First-principles data

formula	symmetry	method	remark	bulk modulus K [GPa]
ZrHf₂C₂	Immm, No. 71	DFT-PBEsol	-	179
MgNi₂AuN	P4/mmm, No. 123	DFT-PBEsol	-	171
CaYbCo₄Ge₄	Cmmm, No. 65	DFT-PBEsol	doubtful: it relaxed to a cell whose proportions differ from the given one's by over 8%	118
MgTiAuAg	F-43m	EAM (force field)	-	113
NaAgO₂	C2/c, No. 15	DFT (LDA)	-	47
LaAg₂GaS₄	I4̄, No. 82	MACE-MPA-0 (machine-learned potential)	-	46
VRuIr₆	P4/mmm, No. 123	MACE-MPA-0 (machine-learned potential)	-	393
SrCa₂Mg₆Sb₆	P3̄1m, No. 162	PET-OMat-S (machine-learned potential)	-	40
AuAsS	Pnma, No. 62	DFT-PBEsol	-	69
Ti₂NbB₂	P4/mbm, No. 127	PET-MAD-S 1.6 (machine-learned potential)	-	176
CaPbGa2O5	Cm	DFT-PBEsol	-	129
Pb4CdS3Se2	R3m	MACE-MPA-0 (machine-learned potential)	-	48
BaSr₂As₂	P3̄m1, No. 164	DFT-PBEsol	-	31
LaRu2Ga3	P6/mmm	DFT-PBEsol	-	133
Sc₃GaO	Pm3̄m, No. 221	SevenNet-l3i5 (machine-learned potential)	-	68
In₄AlAsBi₄	R3m, No. 160	PET-MAD-S 1.6+D3(BJ) (machine-learned potential)	-	42
Sn₃Ge₂Si₃	Cm, No. 8	PET-OMat-S (machine-learned potential)	-	53
Ta₂NbCo₆Cu₃	Immm, No. 71	DFT-PBEsol	-	240
CdGeIn₄O₈	R3m, No. 160	SevenNet-l3i5 (machine-learned potential)	-	110
RbLi₂As	R3̄m, No. 166	WC	-	19
La₂Cu	I4/mcm, No. 140	DFT-PBEsol	-	39
Cs2KAt3	P-3m1	PET-MAD-S 1.6 (machine-learned potential)	doubtful: it relaxed to a cell whose proportions differ from the given one's by over 8%	8
Mg₃Cd₃Se₅Te	P3m1, No. 156	MACE-MPA-0 (machine-learned potential)	-	41
Hg₂SnGeAsP₃	P1, No. 1	DFT-PBEsol	-	67
MgScPdSn	F4̄3m, No. 216	DFT-PBEsol	-	89
HfRuCoGa	F4̄3m, No. 216	DFT-HSE06	-	208
AuGa₂AlSb₄	C2/m, No. 12	MACE-MPA-0 (machine-learned potential)	-	44
LuAlNb₂O₈	Cm, No. 8	SevenNet-l3i5 (machine-learned potential)	-	150
TiMo₃CN₃	Pm3̄m, No. 221	DFT-HSE06	-	360
AgCdHgGaTe₄	I4̄, No. 82	DFT-PBEsol	-	45
NbCu₃	I4/mmm, No. 139	DFT-r2SCAN	-	176
Bi4Se4I3Br	Cm	rVV10	-	21